Calculated properties

Crystal  Space group  Case  Method  Remark  Average DOS within approximately ±0.4 eV of the Fermi level [states/eV per atom]
ZrRuSi  P21/m  -  r²SCAN+rVV10  -  0.481
sudovikovite (platinum diselenide)  -  silicon substituting for selenium (SiSe), 1-in-18 replacement  DFT (r2SCAN)  -  0.181
MgCu2O3  Pmmn  -  r²SCAN+D3(BJ)-ATM  -  0.368
InNiSb  #216  -  rVV10  doubtful  0.361